{"formula": "Pr3WO6Cl3", "sg": "P63/m", "xc": "r²SCAN", "energy of formation [eV per atom]": -3.1}
{"formula": "ZnGaON", "sg": "Pmc2_1, no. 26", "xc": "r²SCAN", "refractive indices for light polarised (along a)": 2.200, "refractive indices for light polarised (along b)": 2.217, "refractive indices for light polarised (along c)": 2.244}
{"formula": "RbWO(P2O7)", "sg": "P2_1/c, no. 14", "xc": "r2SCAN+U", "remark": "without LO-TO splitting", "top optical phonon [cm⁻¹]": 1273}
{"formula": "6H-ZnS", "sg": "P63mc", "xc": "r²SCAN", "thermal expansion at 300 K (a) [ppm/K]": 7.2, "thermal expansion at 300 K (b) [ppm/K]": 7.2, "thermal expansion at 300 K (c) [ppm/K]": 7.0, "expt.": "ZnS (hexagonal, P63mc): linear thermal expansion coefficient 6.5 10⁻⁶/K (in the basal plane), linear thermal expansion coefficient 4.6 10⁻⁶/K (along c)"}